Calculated properties

LAK ΔSCF on r2SCAN geometries run on amorphous InGaZnO4 (cooled at 3 K/ps), Ga atom (neighbours O at 1.83, 1.90, 1.95 and 2.05 Å; H at 1.70 Å; nearest metal Zn at 2.90 Å; 1.7 Å from the defect) at interstitial H (charge -1; as H on metal; nearest metals Ga at 1.7 Å, Zn at 1.9 Å, Ga at 2.4 Å, Ga at 2.6 Å and Ga at 3.2 Å) (remark: not checked against measurements; a learned potential made the glass; usually not the lowest form at this charge; without the cell's charged background, about 0.2 eV higher per unit of positive charge) finished: gallium 2p core-level binding energy minus its mean value in the film without defects = -0.22 eV